- Be2SnSiAs4 in I-4, No. 82, evaluated at temperature T = 600 K: r2SCAN frequency at 50% cumulative lattice thermal conductivity 57 cm⁻¹, frequency at 90% cumulative lattice thermal conductivity 130 cm⁻¹
- ordered Bi2Te1.5Se1.5 in Cm, No. 8: r²SCAN+rVV10 and r²SCAN (remark: signs depend on the cell's orientation) d11 6.7 pC/N, d12 -0.1 pC/N, d13 -1.0 pC/N, d15 0.6 pC/N, d24 -5.8 pC/N, d26 10.5 pC/N
- tripotassium hydrogen diselenate in C2/c, No. 15: r2SCAN (remark: has imaginary modes) optical permittivity ε_opt 2.43, RI 1.56, birefringence δ 0.031, optical reflectivity at photon energies below Eg 0.048, optical polarizability 16.6 Å³ per formula unit, highest polar LO phonon frequency 1616 cm⁻¹
- ScTaO4 in Pnc2, electrons: r²SCAN with spin–orbit coupling thermopower at 600 K for a doping level of 1e+18 cm⁻³ -690 μV/K, thermopower at 600 K for a doping level of 1e+19 cm⁻³ -492 μV/K, thermopower at 600 K for a doping level of 1e+20 cm⁻³ -299 μV/K, thermopower at 600 K for a doping level of 1e+21 cm⁻³ -139 μV/K
- KPrS2 in R-3m, No. 166: r²SCAN+rVV10 (remark: 4f levels left out) energy above the convex hull 0.0 meV per atom, density 3.63 g/cm³
- RbCr(C2O4)2·2H2O in C2/m, No. 12: r²SCAN+U and HSE06 centre of the most intense infrared absorption band 3203 cm⁻¹, integrated molar absorption coefficient of the strongest IR band 7354 km/mol, infrared intensity sum 17507 km/mol, highest polar LO phonon frequency 3304 cm⁻¹
- CaPtSb in Pnma, No. 62: r2SCAN rms vibrational amplitude of Sb in the a direction at 298 K 0.090 Å, rms displacement of Sb along the b axis at 298 K 0.075 Å, rms thermal displacement of Sb atoms parallel to c at 298 K 0.077 Å
- Ba2ScTaS6 in P21/c, No. 14: r2SCAN (remark: without LO-TO splitting) ω_max(Γ) 433 cm⁻¹